- CoPtPd<sub>2</sub>Ni<sub>4</sub> (P4mm): PET-OMat-S (machine-learned potential) bulk modulus K 184 GPa
- PbSi<sub>5</sub> (C2/m), ε<sub>biax</sub> = +2% in the (010) plane: PET-OMat-S (machine-learned potential) elastic strain energy 7.749 meV per atom, mean in-plane stress σ<sub>∥</sub> (positive = tensile) 2.608 GPa